Computed values

* KNbO$_3$ (#221), uniaxial strain ε = -0.5% along [001]: r2SCAN meta-GGA computed smallest direct gap 2.623 eV
* GaAlPAs (#25), biaxial ε$_∥$ = -1%, (001) plane: sX-LDA computed smallest direct gap 1.793 eV